r2SCAN+rVV10 run on CsCl-type thallium(I) iodide finished: magnetic moment per atom = 0.00 μB per atom
rev-vdW-DF2 run on monoclinic lutetium carbodiimide [C2/m] finished: magnetic moment per atom = 0.00 μB per atom